Cu(111) (clean) vs. a-SiO2 (4.1 OH nm⁻²), initial uptake of tetrakis(dimethylamido)zirconium after the inhibitor acetylacetone (enol) (100 Pa; a layer with a one-molecule gap in each cell wherever it stays), p_precursor = 10 Pa
functional: transition-state theory on r2SCAN+rVV10 (no better than guessing on published processes)
remark: this method missed its lab check on sticking probabilities; first steps on ideal surfaces, not a film's selectivity; one patch of a glass that a learned potential made; the limits are for a further step that takes 1 s or no time; the slab has a lower form; this approach missed its lab check on selectivity; uptake on Cu(111) may be too high; uptake on SiO2 may be too high
lower bound on the uptake rate on Cu(111) relative to that on SiO2 at 150 °C, as log10: -11.8
lower bound on the uptake rate on Cu(111) relative to that on SiO2 at 250 °C, as log10: -13.7
lower bound on the uptake rate on Cu(111) relative to that on SiO2 at 350 °C, as log10: -14.9
log10(uptake rate on Cu(111) / uptake rate on SiO2) at 150 °C, upper limit: 0.0
log10(uptake rate on Cu(111) / uptake rate on SiO2) at 250 °C, upper limit: 0.0
log10(uptake rate on Cu(111) / uptake rate on SiO2) at 350 °C, upper limit: -0.1